We ran r²SCAN on La-doped wurtzite Al$_{0.67}$Sc$_{0.33}$N with La on 16.7% of cation sites ((0001) film at +1% biaxial strain, one quasi-random Al24Sc16La8N48 cell, single domain) (remark: not checked against measurements) and found that its e33 is 2.20 C/m2, its e31 is -0.65 C/m2, its e15 is -0.40 C/m2 and its effective e$_{31}$ of a clamped film is -1.95 C/m2.

We ran r²SCAN+rVV10 on wurtzite AlN with 18.8% Zn on the cation sublattice compensated by V_N on 6.25% of N sites (stress-free, one quasi-random Al39Zn9N45 cell, single domain) (remark: not checked against measurements) and found that its e33 is 1.40 C/m2, its e31 is -0.50 C/m2, its e15 is -0.29 C/m2 and its effective e$_{31}$ of a clamped film is -0.96 C/m2.

When Pca2₁ Hf$_{0.5}$Zr$_{0.5}$O$_2$ with 12.5% Lu on cation sites, compensated by vacancies on 3.12% of O sites (stress-free, one quasi-random Hf14Zr14Lu4O62 cell, single domain, axis 1 the long one and 3 along the polarization as counted from fluorite) is calculated with r²SCAN+rVV10 (remark: not checked against measurements; functionals disagree widely), the e33 is -0.65 C/m2.

When Si-doped polar orthorhombic (Pca2_1) Hf$_{0.5}$Zr$_{0.5}$O$_2$ with Si on 3.12% of the cation sites and uncompensated vacancies on 3.12% of the O sites (stress-free, one quasi-random Zr16Hf15SiO62 cell, single domain, axis 1 the long one and 3 along the polarization as counted from fluorite) is calculated with r²SCAN (remark: not checked against measurements), the e33 is -1.14 C/m2, the e31 is -1.80 C/m2, the e32 is -1.76 C/m2, the e15 is -0.26 C/m2 and the e24 is 0.58 C/m2.

We ran PBEsol on polar orthorhombic (Pca21) ZrO2 with La on 12.5% of the cation sites and compensating vacancies on 3.12% of the O sites, with the dopants filling adjacent cation planes in turn, normal to the polar phase's a axis (stress-free, Zr28La4O62 cell, single domain, axis 1 the long one and 3 along the polarization as counted from fluorite) (remark: not checked against measurements; a more distorted form of the stress-free polar phase is lower) and found that its e33 is -0.91 C/m2, its e31 is -0.27 C/m2, its e32 is -2.02 C/m2, its e15 is -0.04 C/m2 and its e24 is 0.42 C/m2.

When o-HfO$_2$:Ce (Pca2₁, 12.5% of cations) with the dopants filling successive neighbouring cation planes stacked along [100] (stress-free, Hf28Ce4O64 cell, single domain, axis 1 the long one and 3 along the polarization as counted from fluorite) is calculated with LDA (remark: not checked against measurements), the e33 is -1.94 C/m2, the e31 is -1.28 C/m2, the e32 is -1.59 C/m2, the e15 is -0.12 C/m2 and the e24 is 0.72 C/m2.

We ran r²SCAN on polar orthorhombic (Pca21) ZrO2 with Ba on 3.12% of the cation sites and Nb on 6.25% of the cation sites (stress-free, one quasi-random Zr29Nb2BaO64 cell, single domain, axis 1 the long one and 3 along the polarization as counted from fluorite) (remark: not checked against measurements) and found that its e33 is -1.73 C/m2, its e31 is -2.64 C/m2, its e32 is -2.10 C/m2, its e15 is -0.30 C/m2 and its e24 is 0.88 C/m2.

We ran r²SCAN+rVV10 on polar orthorhombic (Pca21) ZrO$_2$ ((111) film at +1% biaxial strain, single domain, axis 1 the long one and 3 along the polarization as counted from fluorite) (remark: not checked against measurements) and found that its e33 is -1.57 C/m2, its e31 is -2.03 C/m2, its e32 is -1.96 C/m2, its e15 is -0.32 C/m2 and its e24 is 0.74 C/m2.